1. GaN, complex formed by gallium-site silicon and the gallium vacancy (Si_Ga–V_Ga), charge -1, spin 1/2, about C1 symmetry, nucleus: Ga with 4 N at 1.92 to 1.95 Å, 1.93 Å from the atom with the most spin: HSE06 nuclear quadrupole coupling constant (NQCC) of gallium-69 -12.4 MHz, quadrupolar asymmetry parameter η_Q 0.68, spin density integrated over the atom's Voronoi cell -0.002 electrons, N_s↑ − N_s↓ in the atom's PAW sphere -0.005 electrons, l = 1 component of the spin population in the atom's PAW sphere -0.011 electrons, d contribution to the site's PAW-sphere spin magnetisation 0.010 electrons